Simulation summary

formula & case & method & remark & result \\
\hline
aqueous [Au(NH2OH)(H2O)]⁺ ion & linear, singlet, ligand bound by 1 amine N, protonated at O on N; ligand, in any protonation state: hydroxylamine & B3LYP-D4/C-PCM with no outer waters & - & bond length from Au to the ligand's amine N 2.043 Å; bond length from Au to water 2.083 Å \\
β-silicon nitride & H–C defect pair (H(i)–C(Si)), net spin 1 μB at charge -2 and 0 μB at charge -3, in a metastable form at charge -2 & HSE06 & one charge is never the lowest (negative U); such values missed their lab check & relaxation energy (charge -2, from the geometry of charge -3) 1.99 eV; Huang Rhys factor (charge -2, from the geometry of charge -3) 51; effective phonon energy (charge -2, along the -2/-3 configuration coordinate) 36 meV; relaxation energy (charge -3, from the geometry of charge -2) 2.50 eV; Huang Rhys factor (charge -3, from the geometry of charge -2) 39; effective phonon energy (charge -3, along the -2/-3 configuration coordinate) 62 meV \\
Ni monomer on bare AlN(10-10) & - & transition-state theory on PBEsol with r²SCAN+rVV10's prefactor & the same calculation in r2SCAN+rVV10 missed its lab check on barriers; functionals disagree on its spin & rate per path of hopping in the easiest direction (25 °C) 1.9e+09 s⁻¹; rate per path of hopping in the easiest direction (100 °C) 8.8e+09 s⁻¹; rate per path of hopping in the easiest direction (250 °C) 5.1e+10 s⁻¹; rate per path of hopping in the easiest direction (400 °C) 1.4e+11 s⁻¹ \\
Si2 adspecies on the Al termination of RuAl(100) & - & RPBE//rev-vdW-DF2 & the same calculation in rev-vdW-DF2 missed its lab check & formation energy (against SiH4(g) and H2(g)) 0.17 eV \\
P42/nmc tetragonal ZrO2, Y on 6.25% of cation sites, compensating O vacancies on 1.56% of O sites & clamped to the polar phase's (111) plane at +1% biaxial strain, in its own lowest orientation, one quasi-random Zr30Y2O63 cell & LDA & the same calculation in r2SCAN+rVV10 missed its lab check & mean static permittivity (at fixed strain) 37.9; static permittivity normal to the film (at fixed strain, with its fourfold axis at about 55° to the film's normal) 30.5; lowest principal static permittivity (at fixed strain) 21.9; middle principal static permittivity (at fixed strain) 39.2; highest principal static permittivity (at fixed strain) 52.6 \\
NiAl (110) surface, bare before adsorption, with 13.0 × 10¹⁴ Cl atoms/cm² adsorbed & reaction Cl(g) → Cl(surface), 0.92 nm² cell & rev-vdW-DF2//r²SCAN+rVV10 & r2SCAN+rVV10 missed its lab check; a rebuilt layer, which a real surface needn't reach & mean reaction energy (from zero up to this coverage) -3.30 eV \\
aqueous Al-O scission with OH⁻ as the etching species (Al(OH)F(H2O)-OAl(OH)2(H2O) cluster for Al2O3) & 3 further explicit waters, etchant at 1 mol/L, hydrolysis & LC-ωPBE-D3(BJ)/SMD//B3LYP-D4 & this method missed its lab check; includes the metal's uptake of water; the metal may hold too few waters; forms with a further bridge, which can be much lower, were left out & Gibbs energy of the reactant complex relative to the separated reactants (25 °C) -59.3 kJ/mol; Gibbs energy of the transition state relative to the separated reactants (Al-O breaks, 25 °C) -28.1 kJ/mol; Gibbs energy of the product complex relative to the separated reactants (25 °C) -47.6 kJ/mol \\
isolated neutral Mg–Sc atom pair & lowest electronic state found, head-on collision, by centre-of-mass energy & scalar-relativistic PBE0 & not checked against measurements & distance of closest approach (at 1 eV) 2.269 Å; distance of closest approach (at 3 eV) 1.949 Å; distance of closest approach (at 10 eV) 1.541 Å; distance of closest approach (at 30 eV) 1.222 Å; distance of closest approach (at 100 eV) 0.908 Å; distance of closest approach (at 300 eV) 0.628 Å \\
SiH2Cl2 on the bare tungsten (110) surface & coverage 0.88 per nm², intact & r²SCAN+rVV10 & this method missed its lab check; at best metastable, as a reacted form is lower in r2SCAN+rVV10 & adsorption energy (negative if bound) -3.13 eV \\
iridium(110) & - & PBEsol & - & work function 5.1 eV \\
isolated neutral Mo–Ba atom pair & lowest electronic state found, head-on collision, by centre-of-mass energy & scalar-relativistic ωB97M-V & not checked against measurements & distance of closest approach (at 1000 eV) 0.713 Å; distance of closest approach (at 3000 eV) 0.513 Å \\
aqueous cleavage of the Ge-O bond of Ge(GeH3)3-OH (a cluster model of germanium) by H2O2 (keeping its O-O bond) & 3 further explicit waters, etchant at 1 mol/L, associative path & LC-ωPBE-D3(BJ)/SMD//B3LYP-D4 & this method missed its lab check & Gibbs energy barrier at 25 °C (largest rise from the reactants or any minimum reached first) 105.9 kJ/mol; log10 of the Eyring rate per bond in s⁻¹ (25 °C, 1 mol/L of etchant) -5.8 \\
low-density a-InGaZnO4 model with ρ = 4.75 g·cm⁻³ & O atom (bonded to 1 In and 3 Zn at 1.90 to 2.13 Å), defect-free, quenched sample 2 & LAK on r²SCAN geometries & such values missed their lab check; a learned potential made the glass & quadrupole coupling C_Q of ¹⁷O 2.82 MHz \\
Zr(NEtMe)4 adsorbed on Ru(0001), with a full layer of H in fcc hollows & coverage 0.63 per nm², intact & r²SCAN+rVV10 & - & net Bader charge on the adsorbate 0.15 e; work function change on adsorption -0.70 eV \\
exchange reaction H2O2 + [TeO(HO2)(OH)4]⁻ ⇌ H2O + [TeO(HO2)2(OH)3]⁻ in aq. solution & ligand, in any protonation state: peroxide & ωB97M-V/SMD//B3LYP-D4 with no outer waters & not checked against measurements, and ωB97M-V/SMD's mean absolute error on binding constants is 8.1 log units & log10 of the equilibrium constant at 25 °C -0.6; standard Gibbs energy of reaction at 25 °C 3.4 kJ/mol \\
tantalum-doped β-Ga2O3 (C2/m) at a doping level of 6.3×10²⁰ cm⁻³ (1.67% of the gallium sites) & periodic array of neutral dopants, site beside 6 O, at the undoped r2SCAN lattice & r²SCAN & not checked against measurements & mean linear lattice strain if the cell were freed 0.277 %; lattice strain along a if the cell were freed 0.235 %; lattice strain along b if the cell were freed 0.387 %; lattice strain normal to a and b if the cell were freed 0.210 %; linear lattice strain per dopant density 4.37 Å³; theoretical change in the band gap from the dopants' lattice strain alone -0.066 eV \\